Calculations on a vacuum-separated ZrO2 (110) slab containing 6 cation planes and constructed from the tetragonal structure (space group P42/nmc) (indexing cell 3.6 Å × 3.6 Å × 5.2 Å, O-to-NH substitution density of 1 per 26 Å² per side) with r²SCAN+rVV10 (remark: the same calculation in HSE06 missed its lab check; it may have no barrier to the lower form; sensitive to the arrangement of H; only metastable; the k-mesh can miss a band edge) yield an ionisation energy (from the bulk band edge, mean of both faces) of 7.13 eV.
Calculations on a freestanding HfO2 membrane with (101) faces and 8 cation layers, derived from the polar oIII polymorph (Pca2_1) (polar direction c, N-for-O substitution on the positive side and F-for-O on the negative side, each at 1 per 36 Å²) with one-shot HSE06 on r²SCAN+rVV10 orbitals and geometries (remark: not checked against measurements; the k-mesh can miss a band edge) yield an ionisation energy (polarization's positive face) of 7.11 eV, an ionisation energy (polarization's negative face) of 7.84 eV, an electron affinity (polarization's positive face) of 2.05 eV, an electron affinity (polarization's negative face) of 2.78 eV and a calculated band gap (counting any surface states) of 5.06 eV.
With r²SCAN+rVV10, we obtain for a substrate-free Hf0.5Zr0.5O2 film 8 cation layers thick, cut parallel to the (-101) plane of the monoclinic P21/c crystal (layered Hf/Zr ordering, 1 adsorbed H2O per face, 35 Å² surface cell) (remark: not checked against measurements; sensitive to the arrangement of H; the k-mesh can miss a band edge) an ionisation energy (mean of both faces) of 6.98 eV, an electron affinity (mean of both faces) of 2.58 eV and a calculated band gap (counting any surface states) of 4.40 eV.